Calculated properties

1. the gas-phase reaction Mo(iPrCp)2H2 → Mo(iPrCp)H2 + iPrCp: r²SCAN-D4//PBE0-D3(BJ) (remark: not checked against measurements; a ground state's spin is unsure) reaction enthalpy for bond cleavage at 298 K 464.1 kJ mol⁻¹
2. gas-phase reaction Co(CF3)(CO)4 → Co(CF3)(CO)3 + CO: r²SCAN-D4//PBE0-D3(BJ) (remark: this method missed its lab check; a ground state's spin is unsure) reaction enthalpy for bond cleavage at 298 K 161.3 kJ mol⁻¹
3. gas-phase reaction Mo(NtBu)2Et2 → Mo(NtBu)2Et + Et: ωB97M(2)//PBE0-D3(BJ) reaction enthalpy for bond cleavage at 298 K 266.7 kJ mol⁻¹
4. the gas-phase reaction TiI(NMe2)3 → Ti(NMe2)3 + I: PBE0-D3(BJ) reaction enthalpy for bond cleavage at 298 K 335.1 kJ mol⁻¹, ΔS of reaction at T = 298 K and p = 1 bar 143 J/(mol K)